First-principles data

crystal & symmetry & case & method & remark & result \\
\hline
electron-induced heterolysis GaF$_{2}$(OH) → GaF$_{2}$⁺ + OH⁻ in the gas phase & - & - & PBE0-D3(BJ)//ωB97X-D3(BJ) & not checked against measurements & thermochemical threshold at 0 K 11.79 eV \\
Cu_Sc at the Σ5 (310)[001] STGB in L1₂ Al$_{3}$Sc & - & Sc-site substitution at the site of greatest compression, GB area per solute 1.06 nm² & r2SCAN & not checked against measurements & bulk-to-segregation-site energy difference for the solute, substitutional in bulk Al$_{3}$Sc as reference (negative = exothermic segregation) -0.11 eV \\
dissociative electron ionisation of an isolated IrH$_{2}$Cl molecule giving neutral IrH$_{2}$, Cl⁺ and 2 outgoing electrons & - & - & ωB97M-V//ωB97X-D3(BJ) & not checked against measurements & thermochemical threshold at 0 K 16.40 eV \\
the gas-phase dissociation Si(iPr)F3⁻ → SiF3⁻ + iPr & - & - & ωB97M-V//ωB97X-D3(BJ) & not checked against measurements; the ion is at best metastable; a dipole-bound anion wouldn't show in this basis & reaction energy for dissociation at 0 K 0.64 eV \\
electron-attachment-induced OH loss from gas-phase SnF(OH)$_{2}$ giving SnF(OH)⁻ & - & - & ωB97M-V//ωB97X-D3(BJ) & not checked against measurements & thermochemical threshold at 0 K 0.89 eV \\
amorphous InGaZnO4 of low density (5.24 g/cm³) & - & O atom (bonded to 1 In and 2 Ga; 2.70 Å from the defect) at an O vacancy holding one H (charge +1; as H on metal; the missing O was bonded to 2 Ga and 1 Zn; nearest metals Ga at 1.9 Å, Zn at 2.7 Å, Ga at 3.1 Å, Zn at 3.2 Å and Ga at 3.3 Å) & r2SCAN & not checked against measurements; a learned potential made the glass; without the cell's charged background, about 0.2 eV higher per unit of positive charge; with the core hole its sign may differ & O 1s binding energy shift without final-state effects, relative to the O average in the defect-free film 0.50 eV; change in the atom's initial-state O 1s binding energy on introducing the defect 0.07 eV \\
tetragonal dihafnium silicide (Hf$_{2}$Si) & I4/mcm & Hf-site vacancy (V$_{\mathrm{Hf}}$) & PBEsol + transition-state theory with r2SCAN vibrations & the same calculation in r2SCAN missed its lab check on diffusion in compounds & log10(D$_{defect}$,c / cm² s⁻¹) at 300 °C -18.0 \\
baddeleyite-type hafnium oxide & - & Ag substituting for Hf (Ag$_{\mathrm{Hf}}$), net magnetization 1 μB (q = 0), 0 μB (q = -1) & HSE06 & one charge is never the lowest (negative U); the host also self-traps holes; from an extrapolated curve; such barriers missed their lab check, and real ones can be far lower & classical thermal barrier for hole capture from the 1D configuration-coordinate model, starting charge state -1 0.00 eV; activation barrier for capture of a hole at charge -1, Marcus model 0.01 eV \\